Calculated properties

diamond (carbon), N_C-V_C complex, charge 0, spin 1/2, about Cs symmetry, nucleus: C with 3 C at 1.49 to 1.51 Å, with the most spin, mean of 2 alike
functional: DD-PBE0 on HSE06 geometries
remark: may be spin-contaminated
isotropic HFCC for ¹³C: 206 MHz
dipolar part of the ¹³C hyperfine interaction, (A∥ − A_iso)/2: 64.5 MHz
Voronoi spin population of the atom: 0.609 electrons